| crystal | symmetry | case | method | result |
|---|---|---|---|---|
| Al₂Ga₃InP₆ | C2 | - | hybrid DFT (HSE06) | formation enthalpy -0.55 eV/atom |
| CrBaS₂ | P4/nmm | point defect Cu_Cr, 1/8 substitution | hybrid DFT (HSE06) | calculated largest energy gap near the Fermi level 1.100 eV; calculated energy of the lowest unoccupied state relative to the highest occupied state 0.216 eV; total spin moment per cell 3 Bohr magnetons; max. atomic spin moment ms 3.458 Bohr magnetons |